First-principles data

A substitutional Pb impurity at the Al site (Pb_Al) (site 3 of 7) in GaAl7P4As4 (Cm, #8) (14.3% Pb doping) was studied in optB86b-vdW, where its calculated widest DOS gap near the Fermi level E_F equals 0.672 eV and its calculated energy gap between occupied and unoccupied states equals 0.000 eV.